* Sr2LaAlO5 in Pna21, temperature: 300: Boltzmann equation in r2SCAN avg. lattice thermal conductivity (LTC) at room temperature with the r2SCAN meta-GGA 1.8 W/m-K, κ_lat along the lowest-conductivity axis (T = 300 K, BTE, r²SCAN) 1.69 W/m-K, anisotropy factor κ_lat(max)/κ_lat(min) at room temperature from the BTE with the r2SCAN meta-GGA 1.17, r2SCAN Boltzmann-equation mean phonon linewidth relative to frequency at room temperature 3.7 %, wave-like tunneling fraction of the lattice thermal conductivity at room temperature from the Boltzmann transport equation with r2SCAN 32 %
* HgNa₂O₂ in I4/mmm, no. 139: r2SCAN, of the electrons alone, at long wavelengths optical refractive index 1.859, birefringence 0.192
* B₂SnTi₂ in P6̄m2, no. 187: PBEsol ρ 6.24 g/cm^3, total DOS at the Fermi energy 0.30 per eV per atom
* Cs₂HfSe₃ in Cmcm, no. 63: the Wannier-Mott model (on r2SCAN's masses and permittivity) excitonic binding energy EB from the Mott–Wannier model 0.221 eV, exciton radius in the hydrogenic Wannier-Mott model 7.4 angstrom
* Ac4Bi3Po in Pm-3m: isotropic Eliashberg theory in r2SCAN isotropic Eliashberg Tc (r2SCAN) 0.0 K
* CaIn₃Pd₄ in Im3̄m, no. 229: PBE ρ 8.97 g/cm^3, decomposition energy ΔEd (compound minus competing phases) 22 meV/atom, atomisation energy per atom 3.53 eV/atom, total DOS at the Fermi energy 0.45 per eV per atom
* LiPtBi in F-43m: r2SCAN solar absorption efficiency of a flat surface 32 %, plasmonic FOM (−Re ε/Im ε) at 633 nm 1.84, reflectance at 633 nm 77 %, visible light transmittance of a film 10 nm thick 56 %, reflectance contrast between polarisations at 633 nm 0 points, Ep,mid/Ep,max of the three principal plasma energies 1
* LaN₄Os₂Sr in I4/mmm, no. 139: PBEsol atomic volume 14.0 Å³ per atom
* AgBiPb₃Te₅ in R3m, no. 160: HSE06 calculated bandgap energy 0.84 eV
* HgTe₂Zn in R3m, no. 160: r2SCAN+rVV10 lowest Γ-point optical vibrational wavenumber 26 cm^-1, maximum phonon frequency ω_max 190 cm^-1
* F₂OSn₂ in C2/m, no. 12: the Bethe-Salpeter equation (on r2SCAN's bands) total oscillator strength f_tot of the first bright exciton 2.24 per nm³, exciton singlet–triplet splitting 425.6 meV, polarization-maximized oscillator strength of the lowest bright excitonic transition 6.7 per nm³, BSE binding energy of the lowest singlet exciton 0.351 eV, energy of the first bright exciton relative to the lowest singlet exciton 0.000 meV
* LiCaScN2 in P3m1: r2SCAN+rVV10 calculated smallest direct gap 3.08 eV
* TeO2 in Pbcn: PBE ρ 5.14 g/cm^3, decomposition energy ΔEd (compound minus competing phases) -98 meV/atom, atomisation energy per atom 3.88 eV/atom [experiment: TeO2 (P41212): cohesive energy 241.8 kcal/mol; TeO2 (paratellurite, P41212): density 5.99 g/cm³ (298 K)]
* CaNa₂O₂ in P3̄m1, no. 164: HSE06+D3 magnetic moment 0.00 μB per atom
* Ga₂Mg₂Zn in I4/mmm, no. 139: r2SCAN atomic volume 18.0 Å³ per atom
* tantalum orthoborate in I4₁/amd, no. 141: r2SCAN frequency of the highest optical mode at q = 0 neglecting LO–TO splitting 1004 cm^-1, dominant Raman peak position (700–1400 cm⁻¹ window) 982 cm^-1, absolute Raman efficiency of the dominant line in the 700–1400 cm⁻¹ window 228.9 10⁻⁹ per cm and steradian, differential Raman cross-section per unit volume summed over all non-LO lines between 700 and 1400 cm⁻¹ 353.2 10⁻⁹ per cm and steradian, area of the most intense Raman band in the 700–1400 cm⁻¹ range as a percentage of the full-spectrum area 34 %